DFT results

BaSr2Ta2O8 in R-3m by hybrid DFT (HSE06) => mean atomic volume 16.3 A^3/atom
CaSbO2Cl in P21/m by DFT (r2SCAN) => magnetization M 0.00 μB/atom
Sc2Al3Si in Amm2 by DFT (r2SCAN) => mean atomic volume 18.2 A^3/atom
S2Br2 in Aea2 by hybrid DFT (HSE06) => calculated smallest direct gap 2.59 eV
PbThF6 in Pmn21 by r²SCAN+rVV10 => formation energy from the elements -3.80 eV atom⁻¹
Sn2WO5 in C2/m by DFT (r2SCAN) => calculated band gap Eg 2.45 eV
Hf3Ta2N4 in P63/mmc by DFT (r2SCAN) => magnetization M 0.00 μB/atom
CeCuAl in P-62m by DFT (PBE) => maximum on-site magnetic moment 0.54 μB, saturation magnetization 0.13 T, magnitude of the spin polarization at the Fermi level 67 %, energy gain of the FM state over the most stable alternative spin configuration 2 meV per magnetic atom